formula; space group; system; functional; remark; result
Na2PdSe2; Cmc21; Cl substituting for Se (site 2 of 2), 12.5% Cl; DFT-LDA; doubtful; "net μ_spin per cell 0.301 μ_B; largest on-site spin moment 0.073 μ_B"
Sr2SnO4; P42/ncm; Ir substituting for Sn, 1 in 4; DFT (PBEsol); -; "net μ_spin per cell 1 μ_B; largest on-site spin moment 0.491 μ_B"
rhombohedral CoF₆Tl; R3̄; Sc(Co) center, sublattice concentration 1/4; r2SCAN meta-GGA; -; "net μ_spin per cell 12 μ_B; largest on-site spin moment 3.191 μ_B"
monoclinic Ca₃O₈V₂; C2/m; Pd(Ca) center (site 1 of 2), sublattice concentration 1/12; HSE06 hybrid DFT; -; "net μ_spin per cell 2 μ_B; largest on-site spin moment 1.444 μ_B"
orthorhombic O₅Ta₂; Cmmm; C(O) center (site 1 of 3), sublattice concentration 1/20; PBEsol+SOC; -; "net μ_spin per cell 1.996 μ_B; largest on-site spin moment 0.691 μ_B; largest orbital moment magnitude on any atom 0.005 μ_B"
hexagonal BaCF₂O₃Zn; P6₃/m; B(C) center, 25% B doping; TASK; -; "net μ_spin per cell 1.004 μ_B; largest on-site spin moment 0.260 μ_B"
rhombohedral AgAsNi₂O₆; R3; Pb(Ag) center, sublattice concentration 1/4; r2SCAN meta-GGA; -; "net μ_spin per cell 11 μ_B; largest on-site spin moment 1.618 μ_B"
alpha-O₂Pb; -; Al(Pb) center, sublattice concentration 1/8; AM05; -; "net μ_spin per cell 1.071 μ_B; largest on-site spin moment 0.399 μ_B"
tetragonal C₂Mg; P4₂/mnm; Fe(Mg) center, sublattice concentration 1/16; DFT-LDA; -; "net μ_spin per cell 2 μ_B; largest on-site spin moment 1.984 μ_B"
orthorhombic NbO₈Sc₂Ta; Immm; N(O) center (next to 2 Sc and 1 Ta), 12.5% N doping; SCAN; -; "net μ_spin per cell 1 μ_B; largest on-site spin moment 0.559 μ_B"
monoclinic O₆Sr₂TeZn; C2/m; Ag(Zn) center, sublattice concentration 1/4; r²SCAN+rVV10; -; "net μ_spin per cell 1 μ_B; largest on-site spin moment 0.489 μ_B"
orthorhombic MgO₃V; Cmcm; Ti(V) center, sublattice concentration 1/6; DFT (PBEsol); -; "net μ_spin per cell 5 μ_B; largest on-site spin moment 0.753 μ_B"
trigonal Hf₂S₄Se₂Ti; P3̄m1; Cl(S) center (next to 3 Ti), 25% Cl doping; r2SCAN meta-GGA; -; "net μ_spin per cell 1 μ_B; largest on-site spin moment 0.890 μ_B"
Ga2Te5; I4/m; Cr substituting for Ga, 1 in 8; BLYP; -; "net μ_spin per cell 3 μ_B; largest on-site spin moment 3.410 μ_B"
trigonal Cs₂La₂SSe₃; P3m1; As(Se) center (site 2 of 3), 8.33% As doping; PBEsol+D3; -; "net μ_spin per cell 1 μ_B; largest on-site spin moment 0.640 μ_B"
chalcopyrite AgGaSe₂; -; Fe(Ga) center, 10% Fe doping; r2SCAN meta-GGA; -; "net μ_spin per cell 5 μ_B; largest on-site spin moment 3.673 μ_B"
SSb₄Te₅; -; P(Te) center (site 3 of 3) in a sheet, sublattice concentration 1/10; DFT-LDA; doubtful; "net μ_spin per cell 0.000 μ_B; largest on-site spin moment 0.000 μ_B"
ilmenite-type MgGeO3; R-3; Ru substituting for Ge, 1 in 8; r2SCAN meta-GGA; -; "net μ_spin per cell 2 μ_B; largest on-site spin moment 1.566 μ_B"
FrNbOBr4; C2; neutral Fr vacancy, 35-atom cell; r2SCAN meta-GGA; -; "net μ_spin per cell 1 μ_B; largest on-site spin moment 0.431 μ_B"
monoclinic SSe₃Si₂; Cm; I(Se) center (site 1 of 3), sublattice concentration 1/24; TASK; -; "net μ_spin per cell 0.995 μ_B; largest on-site spin moment 0.176 μ_B"
orthorhombic CuSbTe; Pnma; Mn(Cu) center, sublattice concentration 1/8; BEEF-vdW; doubtful: the moment doesn't fit the electron count, so bands are partly filled on this k-mesh; "net μ_spin per cell 4.41 μ_B; largest on-site spin moment 4.000 μ_B"
triclinic NaP₂S₆Y; P1̄; neutral V(P) center (site 1 of 2), 40-atom simulation cell; r²SCAN+D3(BJ)-ATM; -; "net μ_spin per cell 1 μ_B; largest on-site spin moment 0.220 μ_B"
tetragonal Bi₂MgO₆; P4₂/mnm; Pb(Bi) center, 25% Pb doping; DFT-LDA; doubtful; "net μ_spin per cell 0.194 μ_B; largest on-site spin moment 0.017 μ_B"
BaBi2F12; P-1; O substituting for F (site 4 of 6), 1 in 24; SCAN+rVV10; -; "net μ_spin per cell 1 μ_B; largest on-site spin moment 0.822 μ_B"
cubic BC₄CuN₄; P4̄3m; Ga(N) center, sublattice concentration 1/16; r²SCAN+D3(BJ)-ATM; -; "net μ_spin per cell 2 μ_B; largest on-site spin moment 0.799 μ_B"
rhombohedral La₂O₆VZn; R3̄; neutral Vac(La) center, 30-atom simulation cell; r2SCAN meta-GGA; -; "net μ_spin per cell 0.000 μ_B; largest on-site spin moment 0.000 μ_B"
triclinic N₆Zn; P1; neutral V(Zn) center, 28-atom simulation cell; r²SCAN+D3(BJ)-ATM; -; "net μ_spin per cell 2 μ_B; largest on-site spin moment 0.160 μ_B"
monoclinic AlISe; C2/m; S(I) center, sublattice concentration 1/12; HISS; doubtful; net μ_spin per cell 1 μ_B
cubic Ni; Fm3̄m; Pb(Ni) center, sublattice concentration 1/27; DFT (PBEsol); doubtful; net μ_spin per cell 14.32 μ_B
Zr2Sn2S3Se5; P3m1; As substituting for Se (site 2 of 5), 1 in 20; BEEF-vdW; doubtful: the moment doesn't fit the electron count, so bands are partly filled on this k-mesh; "net μ_spin per cell 0.556 μ_B; largest on-site spin moment 0.105 μ_B"
Tl5F3Br2; C2/m; S substituting for Br, 25% S; HSE06 hybrid DFT; doubtful; "net μ_spin per cell 1 μ_B; largest on-site spin moment 0.381 μ_B"
Dion–Jacobson phase CsNb₃O₁₀Sr₂; -; neutral V(Sr) center, 32-atom simulation cell; TASK; -; "net μ_spin per cell 1.977 μ_B; largest on-site spin moment 0.315 μ_B"